First-principles data

We ran r²SCAN on a (110) slab of gadolinium zirconate (Gd₂Zr₂O₇) [Ama2, orthorhombic] and found that its IP is 6.14 eV.